First-principles data

| Crystal | Symmetry | Method | Remark | Formation energy [eV/atom] |
|---|---|---|---|---|
| BaMgBi2 | I4/mmm, #139 | SevenNet-0 (machine-learned potential) | - | -0.68 |
| Hf2RuGe2 | P4/mbm | PET-OMat-S (machine-learned potential) | - | -0.67 |
| Na4GaCl5 | C2/m, #12 | DFT-PBEsol | - | -1.61 |
| Zr3CuAs | Cmcm, #63 | DFT-r2SCAN | doubtful: it relaxed to a cell whose proportions differ from the given one's by over 8% | -0.50 |